DFT results

Within RPBE//rev-vdW-DF2, Si2H6* + F* → SiH3SiH2* + HF* on Ru(0001) predosed to 11.8 F per nm² (slab area 1.02 × 10⁻¹⁴ cm² per cell) (remark: an adsorbed state may be short-lived; only an estimate, as no saddle converged) is found to have a reverse activation barrier from the separately adsorbed products of 2.40 eV.